Simulation summary

crystal, symmetry, system, method, remark, result
CoNi3, R-3m, +1.6% biaxial strain in the (0001) plane, MACE-MPA-0 (machine-learned potential), -, E_strain 7.253 meV/atom; avg. in-plane stress (+ = tension) 6.367 GPa
GaBr2I, P-1, at 8 GPa, r2SCAN+D3(BJ), without LO-TO splitting, highest optical phonon frequency at Γ 333 cm⁻¹
MgCN₂, R3̄m, -, GGA-PBEsol, -, calculated Eg (direct) 4.496 eV
Ag2Al2SSe3, C2, +1.2% uniaxial strain along [100], r²SCAN, -, "lowest zone-center optical phonon frequency (negative if imaginary) 27.62 cm⁻¹; one-third of the trace of the high-frequency dielectric tensor 5.898; n_avg (long-wavelength limit, mean over directions) 2.429"